Computed values

At the MACE-MPA-0 (machine-learned potential) level, SiV in F$\bar{4}$3m, cubic shows an energy per atom referenced to the Cmmm structure of 1280 meV atom⁻¹.

At the MS2 level, LaSr in R$\bar{3}$m, rhombohedral (remark: doubtful: it includes the strain energy of another functional's geometry) shows an energy per atom referenced to the Cmmm structure of -10.04 meV atom⁻¹.

At the DFT-PBEsol level, Mg$_{3}$O$_{4}$Zn in R$\bar{3}$m, rhombohedral shows an energy per atom referenced to the Cmmm structure of 2.73 meV atom⁻¹.

According to DFT-PBE, CoFe in R$\bar{3}$m, rhombohedral (remark: doubtful: it includes the strain energy of another functional's geometry) has an energy per atom referenced to the Cmmm structure of 76.44 meV atom⁻¹.